Calculated properties

[GGA-PBE] Ti2BC, (100) film, about 9 Å thick (on the ordered crystal's own axes): workfunction = 3.15 eV
[LDA] Mg3Sn(0001) slab (P63/mmc), 5.1-Å-thick slab: mean nearest-neighbor separation = 3.082 Å, extent of the slab's atomic coordinates along the surface normal = 2.645 Å, smallest interatomic separation = 3.076 Å
[AM05] AuBr, Te substituting for Br in a sheet, 5.56% Te (remark: doubtful: the cells may differ in a second way, such as a distortion that only some of them made, so their differences needn't come from the stated change): cell spin magnetic moment = 1 μ_B, largest single-site spin moment (m_max) = 0.376 μ_B
[LDA] Li2GeWO6(11-20) slab (R-3), 10.1-Å-thick slab (remark: doubtful: it includes the strain energy of another functional's geometry): surface formation energy = 1.49 J/m²
[GGA-PBEsol] TiPdSi2 (Pmn21), (100) surface, 3.9 Å film: workfunction = 4.61 eV
[SevenNet-l3i5 (machine-learned potential)] In2NP (Pmc21), (110) surface, 10.0 Å film: surface formation energy = 0.57 J/m²
[GGA-PBEsol] Si6CN7 (P-3), far configuration (remark: doubtful: the moment doesn't fit the electron count, so bands are partly filled on this k-mesh): cell spin magnetic moment = 1.386 μ_B, largest single-site spin moment (m_max) = 0.245 μ_B
[HSE] AlAs (aluminum arsenide), (110)-oriented film, approx. thickness 14 Å, Sb instead of the outermost As: IP = 5.20 eV